According to RPBE, the vacancy-mediated jump of one Ga solute atom into an adjacent vacant Ir site in Ir (space group #225) (2.72 Å hop along (0, 0.5, 0.5) in fractional coordinates) (remark: not checked against measurements) has a saddle-point energy relative to the initial state of 0.33 eV. At the ωB97X-D3(BJ) level, the gas-phase silylation reaction BCl₃ + SiHCl₃ → BCl₂SiCl₃ + HCl shows a d(B–Si) of the new bond in the first product of 2.01 angstrom, a Mayer bond order (MBO) of the newly formed B–Si bond in the first product of 0.90, a Hirshfeld partial charge on the B atom of the first product of 0.06 e, a H-Cl bond length in the second product (bond formed by the reaction) of 1.28 angstrom and a Mayer's bond order for the new hydrogen-chlorine bond in the second-listed product of 0.99. At the HSE06 level, the point defect Taᵢ in monoclinic HfO₂ (space group #14) (charge -2, spin 1/2, about C1 symmetry, nucleus: O with 4 Hf at 2.15 to 2.27 Å and 1 Ta at 2.22 Å, 2.22 Å from the atom with the most spin) (remark: this charge is never the stable one) shows a smallest-magnitude principal value of the ¹⁷O hyperfine tensor of -3.49 MHz, a ¹⁷O A-tensor eigenvalue of intermediate magnitude of -4.55 MHz, a ¹⁷O A-tensor eigenvalue of largest magnitude of -10.6 MHz and a core spin-polarisation contribution to A_iso(¹⁷O) of 0.82 MHz. According to r²SCAN, an O atom (bonded to 2 In and 1 Zn; 1.98 Å from the defect) at an O vacancy holding two H (charge +2; as one H on metal and a hydroxyl; the missing O was bonded to 4 In; nearest metals In at 2.3 Å, In at 2.3 Å, In at 2.3 Å, In at 2.6 Å and Ga at 3.6 Å) in amorphous InGaZnO4 of low density (5.53 g/cm³) (remark: not checked against measurements; a learned potential made the glass; without the cell's charged background, about 0.2 eV higher per unit of positive charge; with the core hole its sign may differ) has an initial-state chemical shift of the O 1s binding energy from its mean in the defect-free film of 0.14 eV and an initial-state oxygen 1s core-electron binding energy minus that of the same atom without the defect of 0.54 eV.